Calculated properties

At the ωB97M-V/SMD//B3LYP-D4 with no outer waters level, the aqueous equilibrium [Cu(H2O)4]⁺ + S2O3²⁻ ⇌ [Cu(S2O3)(H2O)3]⁻ + H2O (ligand, in any protonation state: thiosulfate) (remark: this method missed its lab check; the method's mean absolute error on like measurements is 8.1 log units) shows a log10 of the complex formation constant at 25 °C of 14.1 and a standard Gibbs free energy of reaction at 25 °C of -80.7 kJ/mol. According to PBE0-D3(BJ)/SMD//B3LYP-D4 with 12 explicit outer waters, the complex formation equilibrium [Fe(H2O)6]³⁺ + C3H2O4²⁻ ⇄ [Fe(C3H2O4)(H2O)4]⁺ + 2 H2O in aqueous medium (ligand, in any protonation state: malonate) (remark: the same calculation in ωB97M-V/SMD missed its lab check; the method's mean absolute error on like measurements is 2.2 log units) has a log10 of the complex formation constant at 25 °C of 14.0. At the ωB97M-V/SMD//B3LYP-D4 with no outer waters level, the aqueous equilibrium [Cr(NH3)3(H2O)3]³⁺ + NH3 ⇌ [Cr(NH3)4(H2O)2]³⁺ + H2O (remark: this method missed its lab check; the method's mean absolute error on like measurements is 8.1 log units) shows a log10 of the complex formation constant at 25 °C of 6.3 and a standard Gibbs free energy of reaction at 25 °C of -36.0 kJ/mol. According to LC-ωPBE-D3(BJ)/SMD//B3LYP-D4 with no outer waters, the complex formation equilibrium [Bi(H2O)8]³⁺ + SO4²⁻ ⇄ [Bi(SO4)(H2O)6]⁺ + 2 H2O in aqueous medium (ligand, in any protonation state: sulfate) (remark: the same calculation in ωB97M-V/SMD missed its lab check; the method's mean absolute error on like measurements is 8.8 log units) has a log10 of the complex formation constant at 25 °C of 14.6. According to PBE0-D3(BJ)/SMD//B3LYP-D4 with no outer waters, the reaction [Ni(H2O)6]²⁺ + H2PO2⁻ ⇌ [Ni(H2PO2)(H2O)5]⁺ + H2O in aqueous solution (ligand, in any protonation state: hypophosphite) (remark: the same calculation in ωB97M-V/SMD missed its lab check; the method's mean absolute error on like measurements is 8.8 log units) has a log10 of the complex formation constant at 25 °C of 6.9. According to PBE0-D3(BJ)/SMD//B3LYP-D4 with 12 explicit outer waters, the aqueous equilibrium [ZnCl3(H2O)]⁻ + Cl⁻ ⇌ [ZnCl4]²⁻ + H2O (remark: the same calculation in ωB97M-V/SMD missed its lab check; the method's mean absolute error on like measurements is 2.2 log units) has a log10 of the complex formation constant at 25 °C of -1.6. According to ωB97M-V/SMD//B3LYP-D4 with no outer waters, [FeF2(H2O)4]+ + F- = [FeF3(H2O)3] + H2O (aqueous) (remark: this method missed its lab check; the method's mean absolute error on like measurements is 8.1 log units) has a log10 of the complex formation constant at 25 °C of 18.1 and a standard Gibbs free energy of reaction at 25 °C of -103.6 kJ/mol. At the LC-ωPBE-D3(BJ)/SMD//B3LYP-D4 with no outer waters level, the reaction [Ni(H2O)6]²⁺ + C3H10N2 ⇌ [Ni(C3H10N2)(H2O)4]²⁺ + 2 H2O in aqueous solution (ligand, in any protonation state: 1,3-diaminopropane) (remark: the same calculation in ωB97M-V/SMD missed its lab check; the method's mean absolute error on like measurements is 8.8 log units) shows a log10 of the complex formation constant at 25 °C of 16.6. According to r²SCAN-D4/SMD//B3LYP-D4 with 12 explicit outer waters, the aqueous equilibrium [Bi(H2O)8]³⁺ + C2H4O7P2⁴⁻ ⇌ [Bi(C2H5O7P2)(OH)(H2O)4]⁻ + 3 H2O (ligand, in any protonation state: 1-hydroxyethane-1,1-diphosphonate) (remark: the same calculation in ωB97M-V/SMD missed its lab check; the method's mean absolute error on like measurements is 1.9 log units) has a log10 of the complex formation constant at 25 °C of 20.9. At the PBE0-D3(BJ)/SMD//B3LYP-D4 with no outer waters level, the solution-phase equilibrium S2O3²⁻ + [Ni(H2O)6]²⁺ ⇌ [Ni(S2O3)(H2O)5]⁰ + H2O (solvent: water) (ligand, in any protonation state: thiosulfate) (remark: the same calculation in ωB97M-V/SMD missed its lab check; the method's mean absolute error on like measurements is 8.8 log units) shows a log10 of the complex formation constant at 25 °C of 13.6. According to LC-ωPBE-D3(BJ)/SMD//B3LYP-D4 with no outer waters, the aqueous equilibrium [Cu(H2O)6]²⁺ + CH3S⁻ ⇌ [Cu(CH3S)(H2O)4]⁺ + 2 H2O (ligand, in any protonation state: methanethiolate) (remark: the same calculation in ωB97M-V/SMD missed its lab check; the method's mean absolute error on like measurements is 8.8 log units) has a log10 of the complex formation constant at 25 °C of 24.9. At the LC-ωPBE-D3(BJ)/SMD//B3LYP-D4 with no outer waters level, the complexation equilibrium [Sn(H2O)5]²⁺ + C2H4NO2⁻ ⇌ [Sn(C2H4NO2)(H2O)2]⁺ + 3 H2O in water (ligand, in any protonation state: glycinate) (remark: the same calculation in ωB97M-V/SMD missed its lab check; the method's mean absolute error on like measurements is 8.8 log units) shows a log10 of the complex formation constant at 25 °C of 19.7. According to ωB97M-V/SMD//B3LYP-D4 with 12 explicit outer waters, the aqueous-phase equilibrium with reactants [Cu(H2O)4]⁺ + C5H5N and products [Cu(C5H5N)(H2O)2]⁺ + 2 H2O (ligand, in any protonation state: pyridine) (remark: this method missed its lab check; the method's mean absolute error on like measurements is 1.8 log units) has a log10 of the complex formation constant at 25 °C of 4.4 and a standard Gibbs free energy of reaction at 25 °C of -25.3 kJ/mol. According to r²SCAN-D4/SMD//B3LYP-D4 with 12 explicit outer waters, the reaction [In(NO3)(H2O)5]²⁺ + NO3⁻ ⇌ [In(NO3)2(H2O)4]⁺ + H2O in aqueous solution (ligand, in any protonation state: nitrate) (remark: the same calculation in ωB97M-V/SMD missed its lab check; the method's mean absolute error on like measurements is 1.9 log units) has a log10 of the complex formation constant at 25 °C of 2.5. At the ωB97M-V/SMD//B3LYP-D4 with no outer waters level, the complexation reaction [TaCl5(H2O)] + Cl⁻ ⇌ [TaCl6]⁻ + H2O in aqueous solution (remark: this method missed its lab check; the method's mean absolute error on like measurements is 8.1 log units) shows a log10 of the complex formation constant at 25 °C of 11.0 and a standard Gibbs free energy of reaction at 25 °C of -63.0 kJ/mol. According to ωB97M-V/C-PCM//B3LYP-D4 with no outer waters, the aqueous complexation reaction [Zn(H2O)6]2+ + C5H5N = [Zn(C5H5N)(H2O)5]2+ + H2O (ligand, in any protonation state: pyridine) (remark: the same calculation in ωB97M-V/SMD missed its lab check) has a log10 of the complex formation constant at 25 °C of 2.7. At the LC-ωPBE-D3(BJ)/SMD//B3LYP-D4 with no outer waters level, the aqueous equilibrium [HfF5(H2O)2]⁻ + F⁻ ⇌ [HfF6]²⁻ + 2 H2O (remark: the same calculation in ωB97M-V/SMD missed its lab check; the method's mean absolute error on like measurements is 8.8 log units) shows a log10 of the complex formation constant at 25 °C of 20.8. At the ωB97M-V/SMD//B3LYP-D4 with 12 explicit outer waters level, the ligand substitution [Al(H2O)6]³⁺ + C5HF6O2⁻ → [Al(C5HF6O2)(H2O)4]²⁺ + 2 H2O in water (ligand, in any protonation state: hexafluoroacetylacetonate) (remark: this method missed its lab check; the method's mean absolute error on like measurements is 1.8 log units) shows a log10 of the complex formation constant at 25 °C of 4.0 and a standard Gibbs free energy of reaction at 25 °C of -22.7 kJ/mol. At the PBE0-D3(BJ)/SMD//B3LYP-D4 with no outer waters level, the aqueous complexation reaction [In(H2O)6]³⁺ + HS⁻ = [In(HS)(H2O)5]²⁺ + H2O (ligand, in any protonation state: sulfide) (remark: the same calculation in ωB97M-V/SMD missed its lab check; the method's mean absolute error on like measurements is 8.8 log units) shows a log10 of the complex formation constant at 25 °C of 22.8. According to ωB97M-V/SMD//B3LYP-D4 with no outer waters, the binding of C2H2N3⁻ to [Cu(C2H3N3)(OH)] in water to give [Cu(C2H2N3)2]⁻ and H2O (ligand, in any protonation state: 1,2,4-triazole) (remark: this method missed its lab check; the method's mean absolute error on like measurements is 8.1 log units) has a log10 of the complex formation constant at 25 °C of 10.7 and a standard Gibbs free energy of reaction at 25 °C of -61.3 kJ/mol. According to r²SCAN-D4/SMD//B3LYP-D4 with no outer waters, the aqueous equilibrium [NiCl(H2O)5]⁺ + Cl⁻ ⇌ [NiCl2(H2O)4] + H2O (remark: the same calculation in ωB97M-V/SMD missed its lab check; the method's mean absolute error on like measurements is 8.8 log units) has a log10 of the complex formation constant at 25 °C of 6.1. At the PBE0-D3(BJ)/SMD//B3LYP-D4 with no outer waters level, the complexation reaction [RuF3(H2O)3] + F⁻ ⇌ [RuF4(H2O)2]⁻ + H2O in aqueous solution (remark: the same calculation in ωB97M-V/SMD missed its lab check; the method's mean absolute error on like measurements is 8.8 log units) shows a log10 of the complex formation constant at 25 °C of 12.3. At the ωB97M-V/SMD//B3LYP-D4 with 12 explicit outer waters plus a DLPNO-CCSD(T) correction found without them level, inner-sphere complex formation in water ([Al(H2O)6]³⁺ + Br⁻ ⇌ [AlBr(H2O)5]²⁺ + H2O) (remark: the same calculation in ωB97M-V/SMD missed its lab check; the method's mean absolute error on like measurements is 2.3 log units) shows a log10 of the complex formation constant at 25 °C of -6.2. At the PBE0-D3(BJ)/SMD//B3LYP-D4 with no outer waters level, the complexation reaction [SnCl2(H2O)2] + Cl⁻ → [SnCl3]⁻ + 2 H2O in water (remark: the same calculation in ωB97M-V/SMD missed its lab check; the method's mean absolute error on like measurements is 8.8 log units) shows a log10 of the complex formation constant at 25 °C of 10.3.